Simulation summary

HfZrSe4I4 (space group P1, triclinic); vdW-DF (remark: doubtful: it includes the strain energy of another functional's geometry); enthalpy of mixing ΔH_mix from the P-1 end members ZrSe2I2 and HfSe2I2 0.242 meV atom⁻¹